DFT results

TaSi2 in P6222, isolated 0.78 nm thick (10-11) slab, 20 atomic layers, symmetric Si termination, as-cut d12 = 0.67 Å to the subsurface Si layer, T = 300 K, I ∥ [11-2-3]; PBEsol + non-self-consistent spin-orbit coupling on rescaled r2SCAN geometries (remark: not checked against measurements); ballistic conductance per width (Fermi level shifted by -0.2 eV): 1.75 G₀/nm; ballistic conductance per width (Fermi level shifted by -0.1 eV): 1.52 G₀/nm; ballistic conductance per width (Fermi level shifted by +0.1 eV): 2.45 G₀/nm; ballistic conductance per width (Fermi level shifted by +0.2 eV): 3.17 G₀/nm
HfN in Fm-3m, isolated 2.99 nm thick (111) slab, 23 atomic layers thick, Hf-terminated top and bottom, current in the [1-21] direction at 300 K; PBEsol on rescaled r2SCAN geometries (remark: not checked against measurements; a slightly lower magnetic state may exist); ballistic conductance per width: 29.1 G₀/nm; ballistic conductance per cross-sectional area: 0.756 ×10¹⁵ S/m²; ratio to the bulk's ballistic conductance per area: 0.644; ratio to the bulk's conductivity (at the same constant relaxation time): 0.352
VSi2 in P6222, isolated 1.05 nm thick (0001) slab, number of atomic layers: 5, T: 300 K, transport axis: [10-10]; RPBE on rescaled r2SCAN geometries (remark: not checked against measurements); ballistic conductance per width: 4.99 G₀/nm; ballistic conductance per cross-sectional area: 0.363 ×10¹⁵ S/m²; ratio to the bulk's ballistic conductance per area: 0.885; ratio to the bulk's conductivity (at the same constant relaxation time): 0.985; share of the ballistic conductance in the majority spin channel: 41 %
Pd2Al3 in P-3m1, isolated 0.44 nm thick (10-10) slab, 4 atomic layers thick, Al-terminated top and bottom, current in the [1-210] direction at 300 K; r2SCAN (remark: not checked against measurements; very sensitive to the Fermi level); ballistic conductance per width (Fermi level shifted by -0.2 eV): 2.11 G₀/nm; ballistic conductance per width (Fermi level shifted by -0.1 eV): 1.28 G₀/nm; ballistic conductance per width (Fermi level shifted by +0.1 eV): 4.46 G₀/nm; ballistic conductance per width (Fermi level shifted by +0.2 eV): 4.64 G₀/nm
Pt2Si in I4/mmm, isolated 1.83 nm thick (112) slab, number of atomic layers: 9, T: 300 K, transport axis: [11-1]; PBEsol on rescaled r2SCAN geometries (remark: not checked against measurements); ballistic conductance per width (Fermi level shifted by -0.2 eV): 11.9 G₀/nm; ballistic conductance per width (Fermi level shifted by -0.1 eV): 12.4 G₀/nm; ballistic conductance per width (Fermi level shifted by +0.1 eV): 13.2 G₀/nm; ballistic conductance per width (Fermi level shifted by +0.2 eV): 13.4 G₀/nm
Ir in Fm-3m, isolated 5.01 nm thick (100) slab, number of atomic layers: 26, T: 300 K, transport axis: [011]; RPBE on rescaled r2SCAN geometries (remark: not checked against measurements); ballistic conductance per width (Fermi level shifted by -0.2 eV): 104 G₀/nm; ballistic conductance per width (Fermi level shifted by -0.1 eV): 105 G₀/nm; ballistic conductance per width (Fermi level shifted by +0.1 eV): 110 G₀/nm; ballistic conductance per width (Fermi level shifted by +0.2 eV): 111 G₀/nm
TiSi2 in Fddd, isolated 1.24 nm thick (010) slab, shortest axis: a, longest axis: c, atomic layers: 18, termination: Si on both faces (cut 0.72 Å above the next Ti layer), top-face adsorbate: ordered O, coverage: 4.9 atoms/nm², temperature: 300 K, transport direction: [10-1]; PBEsol on rescaled r2SCAN geometries (remark: not checked against measurements); ballistic conductance per width (Fermi level shifted by -0.2 eV): 6.80 G₀/nm; ballistic conductance per width (Fermi level shifted by -0.1 eV): 7.21 G₀/nm; ballistic conductance per width (Fermi level shifted by +0.1 eV): 6.02 G₀/nm; ballistic conductance per width (Fermi level shifted by +0.2 eV): 5.60 G₀/nm
W in Im-3m, isolated 1.12 nm thick (110) slab, 5 atomic planes, ordered array of 7 Cl adatoms per nm² on the upper surface, at 300 K, current flow in the [001] direction; RPBE on rescaled r2SCAN geometries (remark: not checked against measurements; the adsorbed atoms are so close that they probably repel and overlap); ballistic conductance per width: 11.6 G₀/nm; ballistic conductance per cross-sectional area: 0.796 ×10¹⁵ S/m²; ratio to the bulk's ballistic conductance per area: 0.884; ratio to the bulk's conductivity (at the same constant relaxation time): 0.603; ratio to the clean film's ballistic conductance (along the same crystal direction): 0.663
PtSi in Pnma, isolated 1.45 nm thick (010) slab, number of atomic layers: 8, T: 300 K, transport axis: [001]; PBEsol + non-self-consistent spin-orbit coupling on rescaled r2SCAN geometries (remark: not checked against measurements); ballistic conductance per width: 6.02 G₀/nm; ballistic conductance per cross-sectional area: 0.324 ×10¹⁵ S/m²; ratio to the bulk's ballistic conductance per area: 0.832; ratio to the bulk's conductivity (at the same constant relaxation time): 0.465
Al3Ir in P63/mmc, isolated 1.93 nm thick (0001) slab, 15 atomic planes, both surfaces ending in Al 1.32 Å above the adjacent Al/Ir plane as cut, [11-20] transport direction, at 300 K; RPBE on rescaled r2SCAN geometries (remark: not checked against measurements); ballistic conductance per width (Fermi level shifted by -0.2 eV): 8.97 G₀/nm; ballistic conductance per width (Fermi level shifted by -0.1 eV): 8.43 G₀/nm; ballistic conductance per width (Fermi level shifted by +0.1 eV): 8.62 G₀/nm; ballistic conductance per width (Fermi level shifted by +0.2 eV): 8.37 G₀/nm
Re in P63/mmc, isolated 0.42 nm thick (10-11) slab, thickness 4 atomic layers, two Re-terminated surfaces, each cut 0.35 Å above the underlying layer, T = 300 K, I ∥ [11-2-3]; PBEsol + non-self-consistent spin-orbit coupling on rescaled r2SCAN geometries (remark: not checked against measurements; very sensitive to the Fermi level); ballistic conductance per width (Fermi level shifted by -0.2 eV): 5.12 G₀/nm; ballistic conductance per width (Fermi level shifted by -0.1 eV): 4.66 G₀/nm; ballistic conductance per width (Fermi level shifted by +0.1 eV): 3.03 G₀/nm; ballistic conductance per width (Fermi level shifted by +0.2 eV): 4.47 G₀/nm
NbSi2 in P6222, isolated 2.2 nm thick (0001) slab, number of atomic layers: 10, T: 300 K, transport axis: [11-20]; PBEsol + non-self-consistent spin-orbit coupling on rescaled r2SCAN geometries (remark: not checked against measurements); ballistic conductance per width: 10.3 G₀/nm; ballistic conductance per cross-sectional area: 0.364 ×10¹⁵ S/m²; ratio to the bulk's ballistic conductance per area: 1.01; ratio to the bulk's conductivity (at the same constant relaxation time): 0.690